- HfV$_5$ (Cmmm, orthorhombic): PET-OMat-S (machine-learned potential) V/N 14.9 Å^3/atom
- Mg$_2$Hg$_2$S$_3$Se (R3m, rhombohedral), -1% biaxial strain in the (11-20) plane: MACE-MPA-0 (machine-learned potential) (remark: without LO-TO splitting) top zone-centre optical mode 339 1/cm